Computed values

Within PBEsol, YTlTe2 [R-3m] is found to have an a-axis lattice constant of 4.361 angstrom, a unit cell dimension c of 24.01 angstrom, a density of 6.909 g/cm3 and a mean NN distance of 3.144 angstrom. When YTlTe2 (R-3m) is measured, a = 4.47, c = 24.32 Å (α-NaFeO2 type) and the density is 6.49 g/cm³ (α-NaFeO2 type, X-ray density).